When Sr3CoNb2O9 (C2/m, No. 12) is calculated with r²SCAN+U, the nearest-neighbour Nb–O distance is 1.91 Å, the nearest-neighbour Co–O distance is 2.05 Å and the nearest-neighbour Sr–O distance is 2.80 Å.
We ran r2SCAN on Remeika phase Ca3Co4Sn13 and found that its nearest-neighbour Co–Sn distance is 2.59 Å, its dNN(Sn–Sn) is 3.03 Å and its nearest-neighbour Ca–Sn distance is 3.30 Å.
When Sc2MnZn6 (P-3m1) is calculated with r2SCAN, the nearest-neighbour Mn–Zn distance is 2.53 Å and the nearest-neighbour Sc–Zn distance is 2.96 Å.
We ran r2SCAN on PtBeSi (Pnma) and found that its nearest-neighbour Pt–Be distance is 2.28 Å and its nearest-neighbour Be–Si distance is 2.41 Å.